DFT results

r2SCAN gives iridium-193 Mössbauer spectra of IrRh3Y2P4 (space group P-4m2) a δ(Ir) relative to metallic Ir of -0.82 mm/s.

r2SCAN gives the 193Ir Mössbauer spectrum of LaNi2Ir (space group R3m) a δ(Ir) relative to metallic Ir of 2.10 mm/s.

r2SCAN gives the 193Ir Mössbauer spectrum of CaRhIrGa2 (space group I-4m2) a δ(Ir) relative to metallic Ir of -0.17 mm/s.

r2SCAN gives iridium-193 Mössbauer spectra of IrTa2Hf2 (space group I4/mmm) a δ(Ir) relative to metallic Ir of 1.27 mm/s.

r2SCAN gives the 193Ir Mössbauer spectrum of BaIr2PdGa4 (space group R-3m) a δ(Ir) relative to metallic Ir of 0.02 mm/s.

r2SCAN predicts that iridium-193 Mössbauer spectra of IrRh2Co (space group I4/mmm) has a δ(Ir) relative to metallic Ir of 0.73 mm/s.

r2SCAN predicts that the 193Ir Mössbauer spectrum of Ir4Zn3Ga (space group I4/mmm) has a δ(Ir) relative to metallic Ir of -1.21 mm/s.

r2SCAN gives iridium-193 Mössbauer spectra of Ir2NiNb (space group P4/mmm) a δ(Ir) relative to metallic Ir of 0.81 mm/s.

r2SCAN predicts that iridium-193 Mössbauer spectra of IrNb8 (space group I4/mmm) has a δ(Ir) relative to metallic Ir of 1.42 mm/s.

r2SCAN gives iridium-193 Mössbauer spectra of Zn6IrNiSr2 (space group R-3m) a δ(Ir) relative to metallic Ir of 0.48 mm/s.

r2SCAN gives iridium-193 Mössbauer spectra of Zn2IrMn (space group I4/mmm) a δ(Ir) relative to metallic Ir of -0.11 mm/s.

r2SCAN gives iridium-193 Mössbauer spectra of In4Ir2Hf5 (space group Pbam) a δ(Ir) relative to metallic Ir of 1.72 mm/s.